Calculated properties

When adsorbed W(CO)$_{6}$ on a bare β-Si$_{3}$N$_{4}$ (0001) surface (coverage 0.67 per nm², intact) is calculated with r2SCAN+rVV10 (remark: the surface is metastable, as it has a lower form), the shortest interfacial O-Si bond, adsorbate O to substrate Si is 1.63 Å, the shortest interfacial C-N bond, adsorbate C to substrate N is 1.40 Å, the largest Δr(C–O) upon adsorption is 0.245 Å and the largest Δr(W–C) upon adsorption is 0.069 Å.
When atomic O adsorbed on Si-terminated TaSi2(10-12) precovered with 15.7 Si per nm² (1.53 nm² cell) is calculated with rev-vdW-DF2 (remark: the surface itself rearranges; the layer rearranges into a lower form than its reference; the layer has a lower arrangement that the search missed; the layer is metastable), the nearest-neighbour O_ads–Si_surf distance is 1.67 Å.